Calculated properties

Task: estimate the HSE06 hybrid DFT result for the (110) AuAg$_5$ surface in P4/mmm (4.1 Å slab) (remark: doubtful: it includes the strain energy of another functional's geometry).
Answer: surface energy 0.88 J m⁻²

Task: estimate the HSE06 hybrid DFT result for SrNbNO$_2$ in I4cm.
Answer: elastic constant C$_{44}$ 95.05 GPa, Poisson's ratio from the Hill-averaged bulk and shear moduli 0.199, longitudinal acoustic velocity (polycrystalline average) 6.337 km/s, transverse sound velocity v$_t$ of the polycrystalline aggregate 3.884 km/s and Debye characteristic temperature from elastic data 538.2 K

Task: estimate the r2SCAN meta-GGA result for a $\mathrm{V_{Rh}}$ (q = 0) center (14-fold site) in Rh$_3$In$_4$ in R$\bar{3}$m (simulation box of 28 atoms).
Answer: D(E) averaged from about 0.4 eV below to about 0.4 eV above E$_F$ 0.461 states/eV per atom

Q: What does MACE-MPA-0 (machine-learned potential) give for a $\mathrm{Zn_{Rh}}$ (q = 0) center in CuZnRhO$_4$ in Imma (28-atom cell, μ$_i$ = μ$_i$(pure element))?
A: The defect formation energy is -0.31 eV.

Task: estimate the r2SCAN meta-GGA result for the (11$\bar{2}$0) NiGeO$_3$ surface in R$\bar{3}$ (7.4 Å slab).
Answer: ionization potential 6.79 eV

Task: estimate the HSE06 hybrid DFT result for the (101) Sr$_3$Ga$_2$O$_6$ surface in I4/mmm (11.3 Å slab).
Answer: electron affinity χ 2.75 eV

Q: What does r2SCAN meta-GGA give for a $\mathrm{Re_{Mn}}$ center in MnFePtNi$_5$ in Pmmm (1 out of 4)?
A: The cell length a is 3.585 Å, the unit cell dimension b is 5.131 Å, the unit-cell edge length c is 5.130 Å, the mean distance between the dopant and its 12 nearest neighbours is 2.553 Å and the ΔV$_{atom}$/V$_{atom}$ is 0.513 %.

Task: estimate the PET-MAD-S 1.6 (machine-learned potential) result for ZrTiPdIn in P4mm.
Answer: formation energy per atom -0.40 eV per atom

Q: What does GAM give for a $\mathrm{C_{N}}$ center (site 2 of 4) in YSc$_6$N$_7$ in Immm (doped with 14.3% carbon)?
A: The calculated energy gap between occupied and unoccupied states is 0.000 eV.

Q: What does HSE06 hybrid DFT give for CaPtGe in P2$_1$3?
A: The incompressibility is 79 GPa.

Task: estimate the DFT (PBEsol) result for ScIr2Ga4 in R-3m.
Answer: atomic volume 15.9 Å3/atom

Task: estimate the GAM result for a $\mathrm{Te_{Cu}}$ center in SrCu$_2$O$_2$ in I4$_1$/amd (1 out of 12).
Answer: calculated energy gap between occupied and unoccupied states 0.000 eV

Q: What does DFT (PBEsol) give for the (110) NbW$_2$Si$_6$ surface in I4/mmm (4.5 Å slab)?
A: The WF is 4.43 eV.

Task: estimate the HSE06 hybrid DFT result for WMoC2 in Imm2 (remark: doubtful: it includes the strain energy of another functional's geometry).
Answer: formation energy per atom -0.20 eV per atom

Q: What does r2SCAN meta-GGA give for Rb substituting for K in KCuO in I4/mmm (1 in 12)?
A: The energy of substitution is 0.12 eV.

Q: What does BEEF-vdW give for a $\mathrm{Sb_{Se}}$ center (site 2 of 2) in NbSe$_2$ in Cm (1 out of 24) (remark: doubtful: the cells may differ in a second way, such as a distortion that only some of them made, so their differences needn't come from the stated change)?
A: The D(E) averaged from about 0.4 eV below to about 0.4 eV above E$_F$ is 0.684 states/eV per atom.

Task: estimate the r²SCAN+SOC result for the (010) Hf$_2$Mo$_3$Si$_4$ surface in P2$_1$/c (10.0 Å slab).
Answer: D(E) averaged from about 0.2 eV below to about 0.2 eV above E$_F$ 0.486 states/eV per atom

Task: estimate the HSE06 hybrid DFT result for a $\mathrm{V_{Au}}$ (q = 0) center in AuSn$_3$Sb$_2$ in I4/mmm (30-atom cell, μ$_i$ = μ$_i$(pure element)) (remark: doubtful: it includes the strain energy of another functional's geometry).
Answer: defect formation energy 0.85 eV

Task: estimate the DFT (PBEsol) result for a $\mathrm{Au_{Rh}}$ center (next to 9 Rh and 3 Ru) in Ru$_7$Rh$_5$ in P$\bar{6}$m2 (doped with 6.67% gold).
Answer: cell length a 2.696 Å, unit-cell edge length c 25.73 Å, mean distance between the dopant and its 12 nearest neighbours 2.714 Å and ΔV$_{atom}$/V$_{atom}$ 0.701 %

Q: What does HISS give for the (100) surface of TiMo in Pmmn (8.9 Å film)?
A: The WF is 4.60 eV.

Task: estimate the HSE06 hybrid DFT result for the (100) Ag$_2$GaBS$_4$ surface in I$\bar{4}$ (13.7 Å slab).
Answer: electron affinity χ 4.13 eV

Task: estimate the r²SCAN+SOC result for the (001) surface of MgAu6Zn5 in Immm (6.6 Å film).
Answer: D(E) averaged from about 0.2 eV below to about 0.2 eV above E$_F$ 0.391 states/eV per atom

Task: estimate the r2SCAN meta-GGA result for ordered In$_{0.6}$Ga$_{0.4}$P$_{0.2}$Sb$_{0.8}$ in R3m.
Answer: cell length a 4.432 Å and unit-cell edge length c 54.53 Å

Task: estimate the r²SCAN+D3(BJ)-ATM result for the (001) surface of RbPO3 in P21/c (12.0 Å film).
Answer: ionization potential 6.45 eV

Q: What does DFT (PBEsol) give for the (101) surface of V2Co2Zn in P4/mbm (9.9 Å film)?
A: The surface energy is 2.76 J m⁻².

Task: estimate the HSEsol result for InGaAlN$_3$ in Cc.
Answer: calculated largest spacing between adjacent energy levels near the Fermi level 2.843 eV and calculated energy gap between occupied and unoccupied states 2.843 eV

Q: What does r2SCAN meta-GGA give for a $\mathrm{P_{O}}$ center (next to 4 Cu) in Ag$_2$Cu$_2$O$_3$ in Fddd (1 out of 12) (remark: doubtful)?
A: The energy of substitution is 2.06 eV.

Task: estimate the r2SCAN meta-GGA result for a $\mathrm{Ge_{Sc}}$ center (site 1 of 3) in ordered Sc$_{0.5}$In$_{0.5}$N in P3m1 (1 out of 9) (remark: doubtful).
Answer: cell spin magnetic moment 0.125 μ_B and highest spin moment of any atom 0.031 μ_B

Q: What does HSE06 hybrid DFT give for the (100) Sr$_4$Bi$_2$O surface in I4mm (5.0 Å slab)?
A: The calculated E$_g$ is 0.92 eV.

Task: estimate the vdW-DF-cx result for ordered KTa$_{0.5}$Nb$_{0.5}$O$_3$ in Fm$\bar{3}$m.
Answer: incompressibility 192 GPa

Task: estimate the r²SCAN+SOC result for Pt$_5$Ag$_6$ in Cm.
Answer: D(E) averaged from about 0.4 eV below to about 0.4 eV above E$_F$ 0.514 states/eV per atom

Q: What does PET-OMat-S (machine-learned potential) give for ZrTi$_5$NbBi in Amm2?
A: The Debye characteristic temperature from elastic data is 271.3 K.